DFT results

When an In₂AlAs₃(100) slab [C2] (12.6 Å thick layer) is calculated with hybrid DFT (HSE06), the mean distance to the nearest neighbour is 2.513 Å, the distance between the film's outermost nuclei is 11.13 Å and the shortest distance between two atoms is 2.429 Å.
When Va_Ag⁰ (site 4 of 4) in Ag₇Cu [P-1] (24 atoms per supercell) is calculated with DFT (PBEsol) (remark: doubtful: the k-mesh, or the interpolation on it, may be too coarse), the density of states within about 0.4 eV of the Fermi level is 0.259 states/eV per atom.
We ran DFT (r2SCAN) on Cd_Pd in V₂CoPd [P4/mmm] (1 out of 8) and found that its lattice constant a is 2.609 Å, its lattice constant c is 7.511 Å, its mean distance from the doped site to its 12 nearest neighbours is 2.758 Å and its change in volume per atom is 1.147 %.
When Hg₃S₂Se [Cmc2₁] is calculated with BEEF-vdW, the theoretical band gap is 0.00 eV.